| Formula | Symmetry | Theory | Average hole effective mass [m₀] |
|---|---|---|---|
| barium cadmium telluride (BaCd3Te4) | P3_121, #152 | r2SCAN+rVV10, averaged at 300 K | 1.46 |
| calcium tin oxide (Ca2SnO4) | Pbam, #55 | r2SCAN, averaged at 300 K | 3.017 |